{"formula": "Zn0.25Cd0.75Te", "sg": "P63mc", "case": "random alloy", "xc": "r²SCAN+rVV10", "average volume per atom [Å3/atom]": 32.9}